Computed values

Crystal, Symmetry, Case, Theory, Remark, Result
sapphire (alumina), -, "C_O–Zr_Al, lowest-energy structure taken separately for each charge", HSE, not checked against measurements, "relaxation volume ΔV_rel of the +1 charge state, Fermi energy at the valence band edge 15.1 Å^3; relaxation volume in charge state +1 with the Fermi level at the conduction band minimum 23.3 Å^3; linear strain dependence of the formation energy under in-plane biaxial tension on (001), defect charge +1, Fermi level pinned at the valence band edge -378 meV/%; strain sensitivity of the defect formation energy under [100] uniaxial tensile stress, signed minimum over orientations (q = +1, Fermi level at VBM) -158 meV/%; formation energy change per unit tensile strain under [100] uniaxial stress, highest value over orientations, q = +1, EF at the valence band maximum -118 meV/%"
A-lanthanum oxide, -, "Cu_La, charge +1, spin 1/2, about C1 symmetry, nucleus: La with 7 O at 2.34 to 2.82 Å, 2.73 Å from the atom with the most spin", DD-PBE0 on HSE06 geometries, "a lower, rearranged state exists", spin density integrated over the atom's Voronoi cell -0.005 electrons
gas-phase dissociative ionization e⁻ + Ti(vinyl)(NMe2)3 → Ti(NMe2)3 + C2H3⁺ + 2 e⁻, -, -, B2GP-PLYP-D3(BJ)//ωB97X-D3(BJ), not checked against measurements, "Eth (thermochemical, 0 K) 11.97 eV"
amorphous HfO2 with a surface OH density of 6.7 nm⁻², -, "O atom (bonded to H and Si, and to Hf of the surface; donating an H bond to O) of intact adsorbed SiMe3(OH), adsorption density 0.84 nm⁻²", r²SCAN on r²SCAN+rVV10 geometries, "one small patch, and a learned potential made the glass", "ground-state q_Bader(O) -1.50 e; Bader charge of O with the core hole (hole charge included) -0.90 e; number of electrons gained by the adsorbate on core-hole formation from Bader analysis, which overestimates the charge transfer 0.18"
gaseous AlCl(OEt), -, name: chloro(ethoxo)aluminium, binary-encounter-Bethe (BEB) theory on Hartree-Fock orbitals with an ωB97M-V threshold, this method missed its lab check, peak electron-impact TICS 12.6 Å²
cadmium-doped 4H-SiC (P6_3mc) containing 1.3×10²¹ cm⁻³ of substitutional Cd_C (2.78% of that sublattice), -, "charge-neutral periodic doping, hexagonal site bonded to 4 silicon atoms, cell fixed to the undoped r2SCAN lattice, dopant site symmetry 3m, no spin-orbit interaction", HSE06 on r²SCAN geometries, "not checked against measurements; another form is close in energy, and other methods may prefer it", computed mean energy of the third-lowest minority-spin impurity band in the gap (above the valence band edge) 2.98 eV; computed bottom of the third-lowest minority-spin impurity band in the gap (above the valence band edge) 2.90 eV; computed top of the third-lowest minority-spin impurity band in the gap (above the valence band edge) 3.17 eV; filling of the third-lowest minority-spin impurity band in the gap 0.0 %; share on Cd of the third-lowest minority-spin impurity band in the gap 26 %; share on Cd's neighbors of the third-lowest minority-spin impurity band in the gap 29 %
amorphous Ga-Zn oxide (Ga:Zn = 2:1), -, defect-free, LAK on r²SCAN geometries, such values missed their lab check; a learned potential made the glass, "¹⁷O C_Q magnitude averaged over sites and over 8 quenched models 4.46 MHz; average magnitude of the ¹⁷O quadrupole coupling constant C_Q, lowest of 8 melt-quenched structures 4.33 MHz; mean absolute ¹⁷O quadrupolar coupling constant C_Q (maximum of 8 quenched samples) 4.57 MHz; 1σ variation of the mean ¹⁷O C_Q magnitude across 8 quenched samples 0.07 MHz; average absolute ⁶⁷Zn quadrupole coupling constant C_Q over 8 quenched models 24.0 MHz; minimum mean magnitude of the ⁶⁷Zn nuclear quadrupole coupling constant C_Q over 8 quenched samples 20.0 MHz"
W on Hf's site beside a vacancy of S in free-standing monolayer 1T-HfS2, -, -, dielectric-dependent range-separated hybrid r²SCAN, such values missed their lab check, "(0/1−) CTL above the VBM 2.55 eV; (0/1−) CTL below the CBM 0.51 eV; Fermi-level position of the 0/-1 charge-state transition, with the vacuum level as zero -4.95 eV"
interstitial-type H defect near the interface of a monoclinic ZrO2(001) layer on non-crystalline SiO2, -, "z = 0.1 Å into a-SiO2 (z = 0 at interface 1), nearest bonded atoms 1 O at q = +1, 1 Si and 1 Zr at q = -1", HISS, "one site in one model; a metastable level in HSE06; the H stays a proton, with its electrons on the stack's own atoms; a charge may be bound only by the small cell; the same calculation in HSE06 missed its lab check", +1/0 transition energy with respect to the valence-band top of monoclinic ZrO2 5.99 eV; 0/-1 transition energy with respect to the valence-band top of monoclinic ZrO2 4.38 eV
Ga-Zn-O in the amorphous phase (Ga:Zn at. ratio 1:1), -, "O atom (bonded to 2 Ga and 1 Zn; 3.17 Å from the defect) at an O vacancy holding one H (charge -1; as H on metal; the missing O was bonded to 2 Ga and 1 Zn; nearest metals Ga at 1.2 Å, Ga at 1.7 Å, Zn at 2.7 Å, Ga at 3.5 Å and Zn at 3.6 Å)", HSE06 on r²SCAN geometries, such values missed their lab check; a learned potential made the glass; metals trap two of the electrons, NQCC C_Q for ¹⁷O 5.39 MHz
amorphous In-Ga-Zn oxide (In:Ga:Zn = 10:1:1), -, "O atom (neighbours Ga at 2.06 Å (which has 4 O), In at 2.18 Å (5 O), In at 2.18 Å (6 O), In at 2.21 Å (6 O); 3.72 Å from the defect) at an O vacancy holding one H (charge -1; as H on metal; the missing O was bonded to 4 In; nearest metals In at 2.0 Å, In at 2.5 Å, In at 2.5 Å, Ga at 2.7 Å and In at 3.2 Å)", HSE06 on r²SCAN geometries, "such values missed their lab check; a learned potential made the glass; it may ionize in a larger cell; metals trap two of the electrons, and in HSE06 such forms are almost never as stable as charge +1; includes a lasting rearrangement of the glass", NQCC C_Q for ¹⁷O -2.00 MHz; electric field gradient asymmetry parameter 0.47
vitreous SnO2, -, one H2 molecule, PBE0-D3(BJ) on r²SCAN+rVV10 geometries, "not checked against measurements; a learned potential made the glass; for the intact gas, which may also react with the glass", "insertion energy at the most favorable site (from the gas phase, negative when bound, median across 5 cells) 0.09 eV"
OsAl, Pm-3m, P migration by the interstitial mechanism, PBEsol + harmonic transition-state theory on rescaled r²SCAN geometries and vibrations, "not checked against measurements; most of the impurity would be trapped at vacancies, so a measured diffusivity would be lower", "log10 of the diffusion coefficient in m²/s at 100 °C -12.6; log10 of the diffusion coefficient in m²/s at 400 °C -9.7; log10 of the diffusion coefficient in m²/s at 800 °C -8.3; effective activation energy of diffusivity, −kB d(ln D)/d(1/T), at 400 °C 0.48 eV; log10 D0 (D0 in m²/s, T = 400 °C) -6.1"
C diffusion along the coincidence interface of Ru(0001) with Si-terminated 3C-SiC(111), -, "matched at 4:3 surface cells, rotated by 30°, SiC strained by 1.4% and 1.4%", r²SCAN, this method missed its lab check; an idealized interface, energy of the segregated solute minus that at its most stable site in bulk Ru -0.64 eV
"hydroxylated α-cristobalite SiO2(101) (single silanols, 4.9 OH/nm²)", -, "reaction O-SiHCl2* + N2O → O-SiCl2(OH)* + N2 (oxidant's insertion; following O-H* + SiHCl3 → O-SiHCl2* + HCl; the grafted Si is bonded to one O of the surface), 1.63 nm² supercell", RPBE//r²SCAN+rVV10, not checked against measurements, "intrinsic activation energy (adsorbed state to transition state) 2.03 eV; relative energy of the TS (separated reactants = 0) 2.10 eV; back-reaction barrier from the surface-bound products 5.47 eV; overall barrier Eb (biggest climb from any state to a downstream state, up to and including desorption) 2.10 eV"
bare Rh(111), -, "C atom (bonded to 3 H and Pt, and to Rh of the surface) of intact adsorbed Pt(MeCp)Me3, coverage 1.01 per nm²", PBEsol ΔSCF on r²SCAN+rVV10 geometries, "its lab check passed, but had no case like this; partly dissociated, with a bond stretched by over 18%", "C 1s BE (vs. EF, one-point calibration to experiment) 283.46 eV"